First-principles data

Experiment gives BN (P63/mmc) a formation enthalpy of -254.4 kJ/mol, or -1.318 eV/atom (hexagonal, 298 K). rev-vdW-DF2 predicts that h-BN (space group P6₃/mmc, #194) has an E_f of -1.4 eV atom⁻¹.